First-principles data

At the r2SCAN+rVV10 shifted to the HSE06 gap level, trigonal KLiPtCl₆ (P312, No. 149) shows a RI (long-wavelength limit) of 1.87, an ε∞ of 3.51, a n at 589 nm of 1.94, a birefringence Δn at long wavelengths of 0.035, a birefringence (λ = 589 nm) of 0.049 and an Abbe number of 15.

At the DFT (r2SCAN) level, MgCu2Au8 (C2/m) shows a C44 of 32.6 GPa, a C55 of 16.1 GPa, a C66 of 45.0 GPa, a C15 of -7.6 GPa, a C25 of 6.2 GPa and a C35 of 4.0 GPa.

At the DFT (r2SCAN) level, tetragonal Hf₄NiPd (P4/mcc, No. 124) shows a magnitude of the Ni quadrupole coupling constant of 12.1 MHz, a highest ν_NQR(Ni) of 6.03 MHz, an EFG tensor eigenvalue Vzz for Pd of -6.98 ×10²¹ V/m², an EFG asymmetry parameter η at the Pd site of 0.00, a magnitude of the Pd quadrupole coupling constant of 111 MHz and a highest ν_NQR(Pd) of 33.4 MHz.

According to DFT (r2SCAN), rhombohedral BaPdInGa (R3m, No. 160) has a V/N of 27.0 Å^3/atom.

At the DFT (r2SCAN) level, monoclinic Li₂PaF₇ (C2/c, No. 15) shows a first-neighbor distance r(Li–F) of 1.97 angstrom and a first-neighbor distance r(Pa–F) of 2.14 angstrom.

At the DFT (r2SCAN) level, Ni3AuP8 (R-3) shows a Ni 3d partial density of states at the Fermi level per eV per Ni atom of 0.42, an Au 5d partial density of states at the Fermi level per eV per Au atom of 0.14 and a P 3p partial density of states at the Fermi level per eV per P atom of 0.19.

According to DFT (r2SCAN), YIn4 (Imma) has a R at λ = 450 nm of 73 %, a R at λ = 550 nm of 73 %, a R at λ = 633 nm of 73 % and a R at λ = 650 nm of 73 %.

According to DFT (r2SCAN), tetragonal Ca₂Pd₄GeSb₃ (P-4m2, No. 115) has a first-neighbor distance r(Pd–Sb) of 2.59 angstrom, a first-neighbor distance r(Pd–Ge) of 2.62 angstrom and a first-neighbor distance r(Ca–Sb) of 3.38 angstrom.

At the r2SCAN+rVV10 level, monoclinic C₂H₄O₆P₂Sn₂ (P2₁/c, No. 14) shows a C46 of 3.7 GPa.

According to DFT (r2SCAN), monoclinic Ca₃Cu₃Ag (C2/m, No. 12) has a mean Ca Bader volume of 15.8 Å^3, a mean Cu Bader volume of 27.6 Å^3 and a mean Ag Bader volume of 26.7 Å^3.

According to DFT (r2SCAN), monoclinic CaIrInSn (C2/m, No. 12) has a R at λ = 450 nm of 44 %, a R at λ = 550 nm of 46 %, a R at λ = 633 nm of 50 % and a R at λ = 650 nm of 52 %.

At the DFT (r2SCAN) level, MnP-type NiSi (Pnma) shows a C44 of 120 GPa, a C55 of 143 GPa and a C66 of 141 GPa.

According to DFT (r2SCAN), rhombohedral Mg₃AgZn₈ (R3m, No. 160) has a calculated energy band gap of 0.00 eV.

According to DFT (r2SCAN), trigonal BiScIrO₆ (P-31c, No. 163) has a Bi 6s PDOS per atom integrated over occupied states of 1.8, a centroid of the occupied Bi 6s PDOS (E_VBM = 0) of -8.76 eV, a Bi 6p PDOS per atom integrated over occupied states of 1.2, a centroid of the occupied Bi 6p PDOS (E_VBM = 0) of -4.75 eV, a Sc 3d PDOS per atom integrated over occupied states of 1.2 and a centroid of the occupied Sc 3d PDOS (E_VBM = 0) of -3.81 eV.

At the DFT (r2SCAN) level, Rh13Pt3 (Amm2) shows a (ρλ)_max (worst transport axis) of 5.33 ×10⁻¹⁶ Ω m².

According to DFT (r2SCAN), monoclinic Sr₃CuNb₂O₉ (C2/m, No. 12) has a mh* along [10−1] of 0.61 mₑ, a hole effective mass along a direction 22° from [101] of 14 mₑ and a b-axis hole effective mass of 14 mₑ.

According to DFT (r2SCAN), orthorhombic NiPt (Cmcm, No. 63) has a ⟨q_Bader⟩(Ni) of 0.40 e and a ⟨q_Bader⟩(Pt) of -0.40 e.

According to r2SCAN+rVV10, monoclinic La₄AsSeS₂ (P2/m, No. 10) has an interband part of Im ε(ω) at a photon energy of 0.5 eV of 40, an interband part of Im ε(ω) at a photon energy of 0.75 eV of 8.9, an interband part of Im ε(ω) at a photon energy of 1 eV of 3.6, an interband part of Im ε(ω) at a photon energy of 1.25 eV of 2.1, an interband part of Im ε(ω) at a photon energy of 1.5 eV of 1.4 and an interband part of Im ε(ω) at a photon energy of 2 eV of 1.4.

At the r2SCAN+rVV10 level, tetragonal Rb₅PdO₂I (P4/mmm, No. 123) shows a V/N of 32.2 Å^3/atom.

According to DFT (r2SCAN), monoclinic Th₄Ge₃N₂ (C2/m, No. 12) has a D(EF) of 0.12 per eV per atom.

At the DFT (r2SCAN) level, hexagonal Sn₂Mo₁₅S₁₉ (P6₃/m, No. 176) shows a first-neighbor distance r(Mo–S) of 2.40 angstrom and a first-neighbor distance r(Sn–S) of 2.59 angstrom.

According to DFT (r2SCAN), tetragonal Mg₂Pt (I4/mcm, No. 140) has a CIELAB lightness L* of 86, a color coordinate a* of -4, a CIE b* of 11 and a CIELAB chroma C* of 12.

At the DFT (r2SCAN) level, cubic TaFe (Pm-3m, No. 221) shows a Ta 5d PDOS per atom integrated over occupied states of 4.0, a DOS-weighted average of E − EF over occupied Ta 5d states of -2.81 eV, a Fe 3d PDOS per atom integrated over occupied states of 6.8 and a DOS-weighted average of E − EF over occupied Fe 3d states of -2.18 eV.

According to r2SCAN+U+rVV10, monoclinic KLiFeBr₅ (C2/c, No. 15) has a calculated energy band gap of 1.69 eV.

At the r2SCAN+rVV10 level, monoclinic Sr₃OTe₂ (C2/c, No. 15) shows a first-neighbor distance r(Sr–O) of 2.35 angstrom and a first-neighbor distance r(Sr–Te) of 3.31 angstrom.

At the r2SCAN+rVV10 level, monoclinic Li₂Y₂USe₆ (C2/m, No. 12) shows a ⟨q_Bader⟩(Li) of 0.91 e, a ⟨q_Bader⟩(Y) of 1.95 e, a ⟨q_Bader⟩(U) of 1.99 e and a ⟨q_Bader⟩(Se) of -1.28 e.

At the DFT (r2SCAN) level, monoclinic HfZrTiPd₄As₄ (Pm, No. 6) shows a Hf 5d partial density of states at the Fermi level per eV per Hf atom of 0.15, a Zr 4d partial density of states at the Fermi level per eV per Zr atom of 0.12, a Ti 3d partial density of states at the Fermi level per eV per Ti atom of 0.35, a Pd 4d partial density of states at the Fermi level per eV per Pd atom of 0.056, an As 4s partial density of states at the Fermi level per eV per As atom of 0.003 and an As 4p partial density of states at the Fermi level per eV per As atom of 0.059.

According to DFT (r2SCAN), KNaS (Pnma) has an electron effective mass m* of 0.32 mₑ.

At the r2SCAN+rVV10 level, C14H11ClN2O (P-1) shows a first-neighbor distance r(H–O) of 1.00 angstrom, a first-neighbor distance r(H–N) of 1.01 angstrom, a first-neighbor distance r(C–H) of 1.08 angstrom, a first-neighbor distance r(C–N) of 1.31 angstrom, a closest C–C contact distance of 1.38 angstrom and a first-neighbor distance r(C–O) of 1.42 angstrom.

According to r2SCAN+U, Ca2CoPtO6 (P-1) has an EFG tensor eigenvalue Vzz for Ca of -3.04 ×10²¹ V/m², an EFG asymmetry parameter η at the Ca site of 0.39, a magnitude of the Ca quadrupole coupling constant of 3.00 MHz, a highest ν_NQR(Ca) of 0.633 MHz, an EFG tensor eigenvalue Vzz for Co of 15.5 ×10²¹ V/m² and an EFG asymmetry parameter η at the Co site of 0.04.

At the DFT (r2SCAN) level, monoclinic Zr₃Ni₃Ga₈ (C2/m, No. 12) shows a ⟨q_Bader⟩(Zr) of 1.50 e, a ⟨q_Bader⟩(Ni) of -0.72 e and a ⟨q_Bader⟩(Ga) of -0.29 e.

At the r2SCAN+rVV10 level, tetragonal K₅CuPoO₂ (P4/mmm, No. 123) shows a K 3p PDOS per atom integrated over occupied states of 6.0, a centroid of the occupied K 3p PDOS (E_VBM = 0) of -14.18 eV, a Cu 3d PDOS per atom integrated over occupied states of 9.5, a centroid of the occupied Cu 3d PDOS (E_VBM = 0) of -1.91 eV, a Po 6p PDOS per atom integrated over occupied states of 5.3 and a centroid of the occupied Po 6p PDOS (E_VBM = 0) of -1.37 eV.